Simulation summary

Q: What does r²SCAN+rVV10 give for Tb-doped polar orthorhombic ZrO2 (Pca2₁) with Tb on 12.5% of cation sites and charge-compensating vacancies on 3.12% of O sites (σ = 0, Zr28Tb4O62 SQS (one configuration), homogeneous P reversal through P4_2/nmc) (remark: not checked against measurements; a more distorted form of the stress-free polar phase is lower; the reversed state isn't stable)?
A: The Eb to reach the tetragonal phase is 5.4 meV per formula unit.

Task: estimate the HSE06 on r²SCAN+rVV10 geometries result for Gd-doped polar orthorhombic ZrO2 (Pca2₁) with Gd on 12.5% of cation sites and charge-compensating vacancies on 3.12% of O sites (Zr28Gd4O62 SQS (one configuration), (001) film strained biaxially by 0%, collective polarization reversal, o-t-o path) (remark: not checked against measurements; a more distorted form of the stress-free polar phase is lower; the tetragonal structure is distorted; the reversed state isn't stable).
Answer: Eb to reach the tetragonal phase 10.4 meV per formula unit